| formula | symmetry | functional | result |
|---|---|---|---|
| CaPdSi | Pnma | r2SCAN | nearest neighbours (Pd–Si) 2.53 Å; nearest neighbours (Ca–Pd) 2.98 Å |
| Y$_{3}$AsO$_{6}$ | Cmc2$_{1}$, No. 36 | r2SCAN | mean Bader charge (Y) 2.24 e; mean Bader charge (As) 1.70 e; mean Bader charge (O) -1.40 e |
| Rb$_{2}$Y$_{2}$Te$_{3}$Se | P3m1, No. 156 | HSE06 | calculated band gap 1.9 eV |
| manganese distannide | I4/mcm, No. 140 | r2SCAN | mean Bader basin volume (Mn) 14.5 Å³; mean Bader basin volume (Sn) 25.2 Å³ |
| C$_{6}$H$_{6}$ClCuNO$_{3}$ | P$\bar{1}$, No. 2 | r2SCAN+rVV10 | electron density of states mass 12 m_e; effective density of conduction states at 300 K 1.1e+21 per cm³; distance to the next conduction band of its spin 0.09 eV; hole mass 4.0 m_e; hole density of states mass 7.2 m_e; effective density of valence states at 300 K 4.9e+20 per cm³ |
| Pa$_{2}$InSb$_{3}$ | P$\bar{4}$m2, No. 115 | r2SCAN+rVV10 | interband ε2 (3 eV) 11; interband ε2 (5 eV) 12 |
| C$_{4}$H$_{10}$Cl$_{2}$GaN | P2$_{1}$/c, No. 14 | r2SCAN+rVV10 | volume 11 Å³ per atom |
| K$_{2}$PdBr$_{5}$ | I4mm, No. 107 | HSE06 | sizes of the largest moments within atomic spheres (Pd) 0.41 μB; sizes of the largest moments within atomic spheres (Br) 0.25 μB |
| Sc$_{3}$NbN$_{4}$ | Cmmm, No. 65 | r2SCAN | colour CIELAB (L*) 55; colour CIELAB (a*) 36; colour CIELAB (b*) 11; colour CIELAB (C*) 37 |
| tetragonal silver monoxide | - | r2SCAN | distance to the next valence band 0.00 eV |
| Ba$_{2}$Zn(PO$_{4}$)$_{2}$ | C2/m, No. 12 | r2SCAN | elastic constant (C44) 8.2 GPa; elastic constant (C55) 27.3 GPa; elastic constant (C66) 17.9 GPa; elastic constant (C15) 2.0 GPa; elastic constant (C25) 4.7 GPa; elastic constant (C35) -5.8 GPa |
| Eu2Co(SO4)2(TeO3)2 | P-1 | r2SCAN+U | magnetisation 0.59 T; spin polarisation at Fermi level 100 % |
| CrCo$_{2}$Os | Cmcm, No. 63 | r2SCAN | mean Bader basin volume (Cr) 9.4 Å³; mean Bader basin volume (Co) 10.8 Å³; mean Bader basin volume (Os) 16.7 Å³ |
| K$_{3}$NpSi$_{2}$O$_{8}$ | C2/m, No. 12 | r2SCAN | hole mass (along b) 6.4 m_e; hole mass (along a) 17 m_e |
| Ga2TeSeS | Cc, monoclinic | r2SCAN+rVV10 | calculated least direct gap with spin-orbit coupling 1.96 eV |
| Ca$_{3}$Au$_{8}$Al$_{3}$ | C2/m, No. 12 | r2SCAN | states at the Fermi level 0.37 per eV per atom |